Simulation summary

MgCdHg2Se4 (P-1); PET-OMat-S (machine-learned potential) (remark: doubtful: it relaxed to a cell whose proportions differ from the given one's by over 8%); Voigt–Reuss–Hill shear modulus 7.15 GPa; isotropic Young's modulus in the Voigt–Reuss–Hill (VRH) scheme 17.70 GPa; maximum phonon frequency at Γ (simulation cell) 293.0 1/cm; ν_H 0.238; speed of sound (longitudinal, polycrystalline) 1.846 km/s; v_t (polycrystal) 1.083 km/s
In4Se3S2 (C2/m, #12); DFT-LDA; electronic density of states near the Fermi level (within about 0.4 eV) 0.245 states/eV per atom
Fe2Al3Si (Fd-3m, #227), substitutional cobalt impurity at the silicon site (Co_Si), substituted fraction x = 1/4; optPBE-vdW; electronic density of states near the Fermi level (within about 0.4 eV) 0.767 states/eV per atom; spin polarization near the Fermi level -14.26 %; net spin magnetic moment per cell 2.496 Bohr magnetons; largest local magnetic moment (spin contribution) 0.973 Bohr magnetons
Ba2N2At (P-1, #2), substitutional lanthanum impurity at the barium site (La_Ba), substituted fraction x = 1/12; r²SCAN (remark: doubtful: it includes the strain energy of another functional's geometry); ΔE_sub -0.73 eV
Ba2Au (I41/amd); GGA-PBEsol; electronic density of states near the Fermi level (within about 0.4 eV) 0.870 states/eV per atom
corundum-type V2O3, substitutional hydrogen impurity at the oxygen site (H_O), dopant: H, 16.7%; r²SCAN (remark: doubtful: the average over energy may be far from the value at the Fermi level itself, and can even change the other way); electronic density of states near the Fermi level (within about 0.4 eV) 0.350 states/eV per atom
V4SbSe8 (F-43m, #216); HSE; computed E_gap 0.00 eV
VSnGe (P3212, #153); MGGAC; net spin moment 0.33 Bohr magnetons per atom
MgGa2Al2 (I4/mmm, #139), (1 0 0) face, thickness t = 4.1 Å; rMS-RPBEl (remark: doubtful); electronic density of states near the Fermi level (within about 0.2 eV) 0.387 states/eV per atom
Nb2W2S5Se3 (P1), P substituting for Se (site 1 of 3), 1 in 6; optB88-vdW; electronic density of states near the Fermi level (within about 0.4 eV) 0.535 states/eV per atom
In6GaAlP8 (R3m, #160), neutral vacant phosphorus site (Va_P) (site 4 of 8), 48-atom host supercell; GGA-PBEsol (remark: doubtful); net spin magnetic moment per cell 0.500 Bohr magnetons; largest local magnetic moment (spin contribution) 0.052 Bohr magnetons
ordered Sn0.6Si0.4 (Cm, #8), substitutional germanium impurity at the silicon site (Ge_Si) (next to 1 Si and 3 Sn), substituted fraction x = 1/12; r²SCAN; ΔE_sub -0.18 eV
BaAuSbSe3 (P21/m), (010) surface, 4.1 Å film; r²SCAN; valence band maximum below the vacuum level 4.98 eV
RbSrCl2Br (P4/mbm, #127), (1 0 1) face, thickness t = 7.0 Å; GGA-PBEsol (remark: doubtful: the cells may differ in a second way, such as a distortion that only some of them made, so their differences needn't come from the stated change); γ_surf 0.18 J/m²
Cs2LiMnH6 (P-3m1); r²SCAN; ΔH_f -0.30 eV per atom
NbRuCu4 (F-43m, #216); PET-OMAD-S (machine-learned potential); bulk modulus 199 GPa